Calculated properties

* TiC in Fm-3m, O trapped at a vacancy of Ti, O next to 5 Ti and 2 C, host C displaced off the lattice sites: r2SCAN+rVV10 on rescaled r2SCAN geometries (remark: not checked against measurements; the lone vacancy reconstructs, with host C displaced off the lattice sites) interstitial O–vacancy binding energy without zero-point correction (positive = attractive) 4.10 eV, E$_b$(O–vacancy) for interstitial O (positive = bound, incl. r²SCAN ZPE) 4.10 eV
* β-phase Si$_3$N$_4$(0001) with 6.0 Si-H and 6.0 NH per square nanometre, etch step (*N)2(*NH)SiH + HCl(g) → (*N)2(*NH)SiCl + H2(g) (HCl replacing H), 1.50 nm² surface cell: transition-state theory on rev-vdW-DF2//r2SCAN+rVV10 (remark: r2SCAN+rVV10 missed its lab check on barriers) decadic logarithm of the barrier-crossing frequency per vacant site in s⁻¹ from the gas at 1 Torr and 25 °C -16.3, decadic logarithm of the barrier-crossing frequency per vacant site in s⁻¹ from the gas at 1 Torr and 250 °C -8.1, decadic logarithm of the barrier-crossing frequency per vacant site in s⁻¹ from the gas at 1 Torr and 600 °C -3.6, log10 of the rate constant in s⁻¹ for reaction from the adsorbed state at 25 °C -11.9, log10 of the rate constant in s⁻¹ for reaction from the adsorbed state at 250 °C -1.5, log10 of the rate constant in s⁻¹ for reaction from the adsorbed state at 600 °C 4.0
* thermal ALD of Rh on Rh(211) from Rh(EtCp)(cod), then N2H4, doses: 10 Pa for 2 s then 100 Pa for 10 s, with 5 s purges, cod: 1,5-cyclooctadiene: a mean-field microkinetic model on r2SCAN+rVV10//rev-vdW-DF2 (worse than guessing on published processes) (remark: this model missed its lab check; every site acts as a step edge in the model; the precursor already loosens a ligand as it lands; the model has no sink for the precursor's carbon, so any that stays limits growth; the slab's lower magnetic state isn't used; no growth of Rh, with solid C favoured; that may be false, as this functional puts deposition too far uphill) net areal density of Rh atoms added per cycle at 100 °C 0.00 atoms/nm², net areal density of Rh atoms added per cycle at 200 °C 0.00 atoms/nm², net areal density of Rh atoms added per cycle at 300 °C 0.14 atoms/nm²
* InGaZnO$_4$ (amorphous), In atom (with a share of the trapped electrons; neighbours O at 2.15, 2.19, 2.22 and 2.33 Å; nearest metal Ga at 2.68 Å; 4.92 Å from the defect) at an O vacancy holding one H (charge -1; as H on metal; the missing O was bonded to 1 In, 2 Ga and 1 Zn; nearest metals Zn at 1.9 Å, Ga at 1.9 Å, In at 2.5 Å, Ga at 2.9 Å and Ga at 3.1 Å): HSE06 on r2SCAN geometries (remark: such values missed their lab check, which had only other elements; a learned potential made the glass; it may ionize in a larger cell; metals trap two of the electrons, and in HSE06 such forms are almost never as stable as charge +1; includes a lasting rearrangement of the glass) nuclear quadrupole interaction constant C_Q(¹¹⁵In) 179 MHz, EFG asymmetry parameter η 0.71
* Ruddlesden-Popper Sr5Ti4O13 with 4 Ba for Sr in 2 formula units, lowest arrangement found, stress-free, space group Fmm2, the ideal Ruddlesden-Popper cell's axes a ≤ b: GGA-PBEsol (remark: the same calculation in r2SCAN+rVV10 missed its lab check; functionals disagree on how polar it is; the cell is polar, so this may be a frozen ferroelectric's response) soft phonon frequency for polarization along a 88 cm⁻¹, soft-mode frequency along the b axis 88 cm⁻¹, frequency of the c-polarised soft phonon 175 cm⁻¹, relative weight of the soft mode in the phonon part of the permittivity (E ∥ a) 0.39, soft-mode fraction of the ionic dielectric constant along b 0.39, soft-mode share of the c-axis lattice permittivity 0.13
* Pt(CH$_3$)$_2$(CO)$_2$ + O$_2$ + NH$_3$ thermal ALD of Pt on an Pt(111) substrate, reactants dosed in the order listed, doses: 10 Pa for 2 s then 100 Pa for 10 s then 100 Pa for 10 s, with 5 s purges: a mean-field microkinetic model on RPBE//rev-vdW-DF2 (worse than guessing on published processes) (remark: this model missed its lab check; the model has no sink for the precursor's carbon, so any that stays limits growth; saturation is unsure, as dense layers rebuild the surface; self-limited growth, with solid C favoured) net areal density of Pt atoms added per cycle at 200 °C 0.33 atoms/nm², net areal density of Pt atoms added per cycle at 300 °C 2.8 atoms/nm²
* amorphous mixed oxide of indium, gallium and zinc in the atomic proportions 1:2:1, Ga atom (bonded to 4 O at 1.81 to 1.94 Å), pristine, quenched model 5: LAK on r2SCAN geometries (remark: such values missed their lab check; a learned potential made the glass) gallium-71 quadrupolar coupling C_Q 24.6 MHz
* (101)-oriented alpha-cristobalite SiO$_2$ with 4.9 Q3 Si-OH surface sites per nm², band of the torsion of OH bonded to Si (mixed with the bend of OH bonded to Hf; one mode per cell) at the reacting site after the step O-Hf(C5H5)(NMe2)(OH)* + H2O → O-Hf(C5H5)(OH)2* + HNMe2 (earlier: HfCp(NMe2)3 binds at O-H and loses NMe2 as HNMe2, then H2O replaces the grafted group's NMe2 with OH, releasing HNMe2), cell area 1.6 nm²: rev-vdW-DF2 (remark: not checked against measurements; the product may have lower forms) I$_{IR}$ per cell (E ⊥ surface) 6.3 km/mol
* interstitial H near the interface of Hf0.5Zr0.5O2/SiO2 on Si(001), 2.3 Å into the amorphous Hf0.5Zr0.5O2 from interface 2, the first interface of SiO2 with Hf0.5Zr0.5O2, bonded to 1 O at charge +1, bonded to 2 Hf at charge -1, Fermi level at the VBM of Si, against H2 molecules: r²SCAN (remark: one site in one model; includes a wider rearrangement of the stack; the H stays a proton, with its electrons on the stack's own atoms; not checked against measurements) E$_{form}$(q = 0) 0.73 eV
* MgZnO2 (Pmc21) with In on 6.25% of the Mg sites (1.3×10²¹ cm⁻³), ordered alloy, periodic array of neutral dopants, at the undoped r2SCAN lattice, no spin-orbit coupling: LAK on r2SCAN geometries (remark: not checked against measurements; the Fermi level is uncertain) Fermi energy E$_F$ above the conduction-band minimum (CBM) 0.964 eV
* InP (indium phosphide) in F$\bar{4}$3m, No. 216, V_In defect at the pure-edge Lomer dislocation with In core, Burgers vector 1/2⟨110⟩, line along ⟨110⟩, glide plane (001), core structure: 5/7 ring, one defect per 16.7 Å of line: dielectric-dependent r2SCAN hybrid on r2SCAN geometries (remark: the same calculation in r2SCAN missed its lab check in Si; may be much too strong, as the cell's other dislocations add to the shear; includes the potential of a charged line, which depends on the cell; the crystal between the cell's cores is strongly sheared; a neighbour fills the vacancy at the core or in the bulk) dislocation binding energy of the defect with charge +1, positive if attractive 2.38 eV
* ZnO in the P63mc structure containing 5.9×10²⁰ yttrium impurities per cubic centimeter on 1.39% of the zinc lattice positions, without spin-orbit coupling, periodic arrangement of neutral dopant atoms, undoped bulk r2SCAN cell dimensions: TASK on r2SCAN geometries (remark: not checked against measurements) electron–dopant scattering potential (rms matrix element × cell volume) for states 0.40 Å⁻¹ apart and 0.54 eV from the band edge 42 eV Å³
* Ge vacancy near the SiO$_2$ interface with fully relaxed (001)-oriented Si$_{0.25}$Ge$_{0.75}$, Si$_{0.25}$Ge$_{0.75}$ side of interface 2, d = 2.1 Å, NN = 2 Ge + 2 Si: TASK (remark: one site in one model; the carrier is trapped on other atoms nearby; not converged with the cell's size; the same calculation in HSE06 missed its lab check) disproportionation energy U_eff for 2 D^q → D^(q+1) + D^(q−1), q = 0 0.38 eV, disproportionation energy U_eff for 2 D^q → D^(q+1) + D^(q−1), q = -1 0.51 eV
* β-Ga2O3 in C2/m, Sn on Ga's site next to Zn on Ga's site, in its lowest form at each charge: DD-r2SCAN (remark: the pair may not be bound; not checked against measurements) V$_{rel}$ (q = +2, E$_F$ = VBM) 12.0 Å^3, trace of the relaxation volume tensor for q = +2, E$_F$ at the CBM 26.3 Å^3
* a-GaZnO (Ga:Zn = 5:1), Zn atom (bonded to 4 O; 3.97 Å from the defect) at an O vacancy holding two H (charge +2; as one H on metal and a hydroxyl; the missing O was bonded to 2 Ga and 1 Zn; nearest metals Ga at 1.8 Å, Ga at 2.1 Å, Zn at 2.5 Å, Ga at 2.9 Å and Ga at 3.1 Å): r²SCAN (remark: such values missed their lab check; a learned potential made the glass; the sign means little, as η is near 1) ⁶⁷Zn quadrupole coupling C_Q (eQV_zz/h) -28.1 MHz, EFG asymmetry parameter η 0.92
* theta-alumina, defect pair of hydrogen at an interstitial site and hydrogen at an interstitial site (H$_{\mathrm{i}}$–H$_{\mathrm{i}}$), charge +1, spin 1/2, about C1 symmetry, nucleus: Al with 6 O at 1.85 to 2.01 Å, 3.99 Å from the atom with the most spin: HSE (remark: this charge is never the stable one; the isotropic part lacks core polarization) ²⁷Al Fermi contact coupling A$_{iso}$ 17.5 MHz, ²⁷Al dipolar hyperfine coupling b (A$_∥$ = a$_{iso}$ + 2b) 1.38 MHz